{"formula": "HfSiC2", "sg": "P63mc, hexagonal", "case": "P3m1 ordered phase, 50% dissimilar pairs", "xc": "DFT (PBE)", "E − E(P3m1 order, 25% unlike pairs) [meV per atom]": 60.95}